Simulation summary

crystal & space group & system & method & remark & result \\
\hline
CsRbC$_2$O$_2$ & Cmcm & - & PBEsol & - & formation energy -0.87 eV/atom \\
PdTl$_2$Br$_2$Cl$_4$ & I4/mmm & - & HSE06 & - & calculated band gap 1.45 eV \\
In$_5$AlAs$_2$Sb$_4$ & Pm & $\mathrm{Hf_{In}}$ defect (site 1 of 5), 1 out of 10 & HISS & doubtful & net spin moment of the cell 0.500 μB; largest spin moment on one atom 0.202 μB \\
CrPdAu$_2$ & P4/mmm & neutral $\mathrm{Pd_{Cr}}$ defect, 32-site supercell & r2SCAN & - & density of states within about 0.4 eV of the Fermi level 0.644 states/eV per atom; spin polarisation near the Fermi level 61.06 %; net spin moment of the cell 29.52 μB; largest spin moment on one atom 3.904 μB \\
Ti3Pd2 & P4/mmm & - & PBEsol & - & density of states within about 0.2 eV of the Fermi level 1.126 states/eV per atom; shear modulus (Hill average) 56.88 GPa; Young's modulus (Hill average) 152.5 GPa; elastic constant C11 238.3 GPa; elastic constant C12 92.12 GPa; elastic constant C13 140.5 GPa \\
BaCaMo$_2$O$_8$ & I-4 & - & WC & doubtful: it includes the strain energy of another functional's geometry & formation energy -2.56 eV/atom \\
Fe$_6$CoPt & Pmmm & - & PBEsol & - & density of states within about 0.4 eV of the Fermi level 0.788 states/eV per atom; spin polarisation near the Fermi level -35.71 %; largest spin moment on one atom 2.777 μB \\
Al$_{16}$P$_{10}$SiAs$_5$ & P1 & middle impurity pair & HSE06 & - & calculated widest gap near the Fermi level 1.879 eV; calculated gap between filled and empty levels 0.000 eV \\
BaGeAs$_2$(110) slab & I-42d & thickness t = 13.2 Å & LDA & - & calculated smallest direct gap 0.999 eV \\
Ba$_2$SnBi$_2$ & Cmc2$_1$ & - & HSE06 & - & formation energy -0.82 eV/atom \\
In$_4$NP$_2$As & Pm & neutral $\mathrm{V_{In}}$ defect (site 1 of 4), 32-atom cell, chemical potentials of the pure elements & HSE06 & doubtful: it includes the strain energy of another functional's geometry & formation energy 3.70 eV \\
RuFeP$_4$(110) slab & P2/m & thickness t = 12.2 Å & SevenNet-0 (machine-learned potential) & - & surface energy 0.59 J/m2 \\